Calculated properties

Calculations on the Be_Ga–Mg_Ga center in alpha-GaN (charge -1, spin 1/2, about C1 symmetry, nucleus: Ga with 4 N at 1.94 to 1.96 Å, 1.96 Å from the atom with the most spin) with HSE06 hybrid DFT (remark: the isotropic part lacks core polarization) yield a principal ⁶⁹Ga hyperfine value (smallest in size) of -100 MHz, a principal ⁶⁹Ga hyperfine value (middle in size) of -102 MHz and a principal ⁶⁹Ga hyperfine value (largest in size) of -104 MHz.
With HSE06 hybrid DFT, we obtain for the Au_Ga defect in beta-Ga₂O₃ in C2/m (charge -1, spin 1/2, on the Ga site with 6 O at a mean 2.00 Å, about C1 symmetry, nucleus: Ga with 4 O at 1.80 to 1.86 Å, 3.38 Å from the atom with the most spin) (remark: the isotropic part lacks core polarization) a principal ⁶⁹Ga hyperfine value (smallest in size) of 9.09 MHz, a principal ⁶⁹Ga hyperfine value (middle in size) of 9.71 MHz and a principal ⁶⁹Ga hyperfine value (largest in size) of 15.3 MHz.